RPA+ on HSE06's orbitals predicts that vacancy-mediated P diffusion on the N sublattice in wurtzite gallium nitride (singly positive) (remark: this method missed its lab check) has a migration barrier (in all three dimensions) of 4.45 eV.
r²SCAN predicts that a (103)-oriented surface of YPd2Si2 (space group #139) (top layer Pd, then Si) has a surface energy of 1.37 J/m².
r²SCAN+U predicts that a (001)-oriented surface of K2NiZr2F12·6H2O (space group #14) (top layer H, then 2 F) has a tensile surface stress averaged over directions of 0.4 N/m.
HSE06 gives a N_O center in zircon-type hafnium silicate (remark: N_O(+5) may not be converged; the host may rearrange around N_O(+5)) a transition level above valence band (+5/+2) of 0.94 eV and a transition level below conduction band (+5/+2) of 6.30 eV.
r²SCAN+rVV10 gives the (10-1) surface of Bi4As3S (space group Pm) (ending in 2 Bi over 2 As) a work function of 3.99 eV.
r²SCAN with HSE06 band edges gives Si on As's site in BeAs2 (space group C2/c) (site 8f at 0.24 0.31 0.25) a transition level above valence band (0/-1) of 0.03 eV and a transition level below conduction band (0/-1) of 0.98 eV.
HSE06 gives a (101)-oriented surface of α-BaZr(PO4)2 (space group #12) (top layer O, then O and 2 O, from the bulk band edges) an electron affinity of 2.43 eV.
r²SCAN with HSE06 band edges gives a Ca_Ge center in Ca2GeSiN4 (space group #82) a zero phonon line (electron capture at charge -1) of 2.99 eV, a relaxation energy (electron capture at charge -1) of 1.03 eV, a mean phonon energy (electron capture at charge -1) of 64 meV, a classical barrier to nonradiative capture (electron capture at charge -1) of 0.93 eV, an emission peak if radiative (electron capture at charge -1) of 1.96 eV and an emission width at 300 K (electron capture at charge -1) of 0.66 eV.
r²SCAN predicts that a (112)-oriented surface of Nb2AuSn (space group #139) (top layer Nb2AuSn, then Nb2AuSn) has a tensile surface stress averaged over directions of 3.3 N/m.
r²SCAN predicts that a neutral V_Ba center in Ba4Ti11O26 (space group #1) (Wyckoff position 1a at (0.49, 0.99, 1.0), Ba-rich limit) has a defect formation energy of 9.08 eV.
r²SCAN+U gives a randomly mixed alloy of YTi0.625Al0.375O3 (space group #62) a mean sizes of spin moments in atomic spheres (Ti) of 0.67 μB.
HSE06 gives a (010)-oriented surface of Y3AlO6 (space group #36) (top layer 2 O, then O, from the bulk band edges) an ionization potential of 7.97 eV.